r2SCAN with semicore states run on non-crystalline InGaZnO4, O atom (bonded to 1 In, 1 Ga and 2 Zn at 1.85 to 2.23 Å), defect-free, quenched sample 4 (remark: such values missed their lab check; a learned potential made the glass) finished: ¹⁷O quadrupole coupling C_Q (eQV_zz/h) = 2.26 MHz